With r²SCAN+rVV10, we obtain for cubic Ir (110) covered by orthorhombic YAlO3 (001) (remark: an idealized interface; this method failed its lab check) an inverse interface capacitance with both electronic and lattice screening of -0.8 m²/F and an EOT increase with ions allowed to relax of -0.3 Å.